{"formula": "the product complex of the gas-phase ligand exchange Cu(dmap)2 + AlCl3 → Cu(dmap)Cl + Al(dmap)Cl2", "case": "doublet; dmap: 1-dimethylamino-2-propoxide", "xc": "ωB97X-D3(BJ)", "Cu-O distance (bond that the reaction breaks) [Å]": 1.94, "Cu-O Mayer bond order (bond that the reaction breaks)": 0.41, "Al-Cl distance (bond that the reaction breaks) [Å]": 4.74, "Al-Cl Mayer bond order (bond that the reaction breaks)": 0.00, "Cu-Cl distance (bond that the reaction forms) [Å]": 2.19, "Cu-Cl Mayer bond order (bond that the reaction forms)": 0.90}